First-principles data

low-density amorphous InGaZnO4 (5.53 g/cm³), Ga atom (bonded to 4 O at 1.84 to 1.88 Å), undefected host, quenched structure no. 6 / HSE06 on r²SCAN geometries (remark: such values missed their lab check; a learned potential made the glass) / C_Q (e²qQ/h) of ⁷¹Ga: -14.1 MHz